First-principles data

crystal, symmetry, system, functional, remark, result
orthorhombic Zr-Pd compound ZrPd2, "Fddd, no. 70", -, r2SCAN+rVV10, -, density of states within about 0.2 eV of the Fermi level 0.321 states/eV per atom
ZrAl, Pnma, -, HSE06 hybrid DFT, -, density of states within about 0.2 eV of the Fermi level 0.325 states/eV per atom
cubic Ba3GeN, "Pm-3m, no. 221", constrained to the Ba3SnN lattice, HSE06 hybrid DFT, -, density of states within about 0.2 eV of the Fermi level 1.302 states/eV per atom
hexagonal W-Pt-Cu compound WPtCu, "P-6m2, no. 187", constrained to the NbPtCu lattice, r2SCAN+SOC, -, density of states within about 0.2 eV of the Fermi level 0.422 states/eV per atom; mean Fermi velocity 5.443 10⁵ m/s
orthorhombic hafnium tantalum nitride HfTaN, "Pmn2_1, no. 31", -, r2SCAN+SOC, -, density of states within about 0.2 eV of the Fermi level 0.209 states/eV per atom
cubic vanadium phosphide V3P, "Pm-3n, no. 223", -, r2SCAN+SOC, -, density of states within about 0.2 eV of the Fermi level 0.606 states/eV per atom
hexagonal calcium cobalt tin germanide CaCo3SnGe, "P-6m2, no. 187", constrained to the CaRh3SnGe lattice, PBEsol+SOC, -, "density of states within about 0.2 eV of the Fermi level 1.228 states/eV per atom; largest spin moment on one atom 0.171 μB; largest orbital moment on one atom, in size 0.021 μB"
tetragonal ordered In0.5Al0.5Ge, "P4/mmm, no. 123", -, r2SCAN meta-GGA, -, "density of states within about 0.2 eV of the Fermi level 0.375 states/eV per atom; mean Fermi velocity 11.02 10⁵ m/s; Drude plasma energy (mean over directions) 8.773 eV; Drude plasma energy (in the basal plane) 9.920 eV; Drude plasma energy (along c) 5.837 eV; resistivity times mean free path, ρλ (mean over directions) 8.595 10⁻¹⁶ Ω m²"
monoclinic Nb-W-Mo compound NbW4Mo, "C2/m, no. 12", -3% strain applied along the [010] axis, r2SCAN meta-GGA, -, "density of states within about 0.2 eV of the Fermi level 0.377 states/eV per atom; energy relative to the unstrained cell 15.28 meV/atom; uniaxial stress, positive in tension -9.870 GPa"
trigonal lanthanum hafnium nickel germanide LaHfNi2Ge2, "P-3m1, no. 164", constrained to the LaTiNi2Ge2 lattice, r2SCAN meta-GGA, -, "density of states within about 0.2 eV of the Fermi level 0.493 states/eV per atom; Drude plasma energy (mean over directions) 3.582 eV; Drude plasma energy (in the basal plane) 3.524 eV; Drude plasma energy (along c) 3.697 eV; resistivity times mean free path, ρλ (mean over directions) 17.90 10⁻¹⁶ Ω m²; resistivity times mean free path, ρλ (in the basal plane) 18.85 10⁻¹⁶ Ω m²"
tetragonal molybdenum carbide Mo4C, "I4_1/amd, no. 141", -, r2SCAN meta-GGA, -, density of states within about 0.2 eV of the Fermi level 0.699 states/eV per atom
hexagonal tantalum ruthenium nitride Ta2RuN, "P-6m2, no. 187", -, HSE06 hybrid DFT, -, density of states within about 0.2 eV of the Fermi level 0.754 states/eV per atom; mean Fermi velocity 3.248 10⁵ m/s
Hg5S4Se, I4/mmm, -, r2SCAN meta-GGA, -, density of states within about 0.2 eV of the Fermi level 0.411 states/eV per atom
tetragonal hafnium tantalum nitride HfTa2N, "P4/nmm, no. 129", at 6 GPa, DFT-LDA, -, density of states within about 0.2 eV of the Fermi level 0.656 states/eV per atom
tetragonal Ag-Au compound Ag9Au, "P4/mmm, no. 123", -, MGGAC, doubtful, density of states within about 0.2 eV of the Fermi level 0.236 states/eV per atom
tetragonal scandium zirconium nitride Sc4ZrN4, "I4/m, no. 87", -, LAK, -, density of states within about 0.2 eV of the Fermi level 0.321 states/eV per atom
tetragonal ruthenium zinc phosphide Ru2ZnP, "P4/mmm, no. 123", -, rev-vdW-DF2, -, density of states within about 0.2 eV of the Fermi level 0.695 states/eV per atom; mean Fermi velocity 3.657 10⁵ m/s
monoclinic thallium iridium oxide Tl4IrO4, "C2/m, no. 12", -, vdW-DF-C09, -, density of states within about 0.2 eV of the Fermi level 0.464 states/eV per atom; spin polarisation near the Fermi level -29.21 %; largest spin moment on one atom 1.305 μB
tetragonal Ru-Rh-Al compound Ru2RhAl3, "P4/mmm, no. 123", -, optB88-vdW, -, density of states within about 0.2 eV of the Fermi level 0.622 states/eV per atom
rhombohedral Ti-Nb-Au compound Ti3Nb3Au2, "R32, no. 155", -, HSE06 hybrid DFT, -, density of states within about 0.2 eV of the Fermi level 0.442 states/eV per atom
rock-salt GaTe, Fm-3m, +2.25% shear strain between [001] and [110], HSE06 hybrid DFT, -, density of states within about 0.2 eV of the Fermi level 0.390 states/eV per atom; mean Fermi velocity 11.54 10⁵ m/s; energy relative to the unstrained cell -0.386 meV/atom; shear stress -0.040 GPa
orthorhombic Sr-Mg-Ga-Al compound SrMgGaAl2, "Imm2, no. 44", -, r2SCAN meta-GGA, -, "density of states within about 0.2 eV of the Fermi level 0.247 states/eV per atom; Drude plasma energy (mean over directions) 4.286 eV; resistivity times mean free path, ρλ (mean over directions) 22.41 10⁻¹⁶ Ω m²"
tetragonal ordered Fe3Sn0.5Ge0.5, "P4/mmm, no. 123", constrained to the Fe6AlGe lattice, r2SCAN+rVV10, -, density of states within about 0.2 eV of the Fermi level 0.459 states/eV per atom; spin polarisation near the Fermi level -4.45 %; largest spin moment on one atom 2.632 μB
WPt2Ni, I4/mmm, -, AM05, -, density of states within about 0.2 eV of the Fermi level 0.687 states/eV per atom; mean Fermi velocity 3.490 10⁵ m/s
Ca2PtZn, Amm2, -, DFT (PBEsol), -, "density of states within about 0.2 eV of the Fermi level 0.556 states/eV per atom; mean Fermi velocity 4.558 10⁵ m/s; shear modulus (Hill average) 22.59 GPa; Young's modulus (Hill average) 58.72 GPa; Drude plasma energy (mean over directions) 4.285 eV; resistivity times mean free path, ρλ (mean over directions) 15.61 10⁻¹⁶ Ω m²"
hexagonal Nb2CSb, "P6_3/mmc, no. 194", constrained to the Hf2CSb lattice, HSE06 hybrid DFT, -, density of states within about 0.2 eV of the Fermi level 0.571 states/eV per atom
tetragonal V-Os compound V2Os3, "I4/mmm, no. 139", -, HSE06 hybrid DFT, -, density of states within about 0.2 eV of the Fermi level 0.468 states/eV per atom
orthorhombic Ba-Mg-Au compound BaMg2Au, "Cmcm, no. 63", -, HSE06 hybrid DFT, doubtful, density of states within about 0.2 eV of the Fermi level 0.439 states/eV per atom
monoclinic Ta-Cr-Ti-Mn compound Ta2CrTiMn2, "C2/m, no. 12", constrained to the Ta2CrMn2Co lattice, HSE06 hybrid DFT, -, density of states within about 0.2 eV of the Fermi level 0.525 states/eV per atom
tetragonal Mo-Au-Al compound MoAuAl, "I4mm, no. 107", constrained to the NbAuAl lattice, WC, -, density of states within about 0.2 eV of the Fermi level 0.949 states/eV per atom; mean Fermi velocity 2.944 10⁵ m/s
ZrPtCuSn, F-43m, -, DFT (PBEsol), -, density of states within about 0.2 eV of the Fermi level 0.402 states/eV per atom; mean Fermi velocity 5.669 10⁵ m/s; shear modulus (Hill average) 30.78 GPa; Young's modulus (Hill average) 86.70 GPa; elastic constant C11 172.4 GPa; elastic constant C12 150.8 GPa
tetragonal Ti-Ag-Zn-Ga compound TiAgZnGa, "P4mm, no. 99", -, optB86b-vdW, -, density of states within about 0.2 eV of the Fermi level 0.445 states/eV per atom; mean Fermi velocity 4.517 10⁵ m/s